DFT (PBEsol) predicts that neutral interstitial O in Sc4H11F in Cm (32-atom cell, from the pure elements) has a defect formation energy of -2.99 eV.
HSE06 hybrid DFT gives a neutral Y-site vacancy (next to 3 As and 3 S) in Y6As2PS3 in P-1 (36-atom cell, from the pure elements) (remark: doubtful: it includes the strain energy of another functional's geometry) a defect formation energy of 2.69 eV.